First-principles data

PBEsol predicts that Pd3Te2 in Cmcm has a near-Fermi-level density of states (DOS, window half-width ≈ 0.2 eV) of 0.578 states/eV per atom.

LDA gives the neutral Hg self-interstitial (Hg(i)) in HgZn2SeTe2 in P1 (24-atom cell, from the pure elements) a defect formation enthalpy ΔHf of 1.8 eV.